α-Al2O3 (R-3c), Hf on Al's site next to La on Al's site, in its lowest form at each charge; DD-r²SCAN (remark: the supercell may bias an open shell's anisotropy; not checked against measurements); rate of change of formation energy with (001) in-plane biaxial tensile strain at charge 0 -1075 meV/%; formation energy change per unit tensile strain under [100] uniaxial stress, defect charge 0 -379 meV/%
monoclinic HfO2 (P21/c), Ti on Hf's site next to a vacancy of O, in its lowest form at each charge; DD-r²SCAN (remark: the supercell may bias an open shell's anisotropy; not checked against measurements); gradient of formation energy against tensile biaxial strain, (001) plane, charge +1, p-type limit (EF at VBM) 77 meV/%; first derivative of the defect formation energy with respect to tensile strain, [100] uniaxial stress, q = +1, Fermi level pinned at the top of the valence band 36 meV/%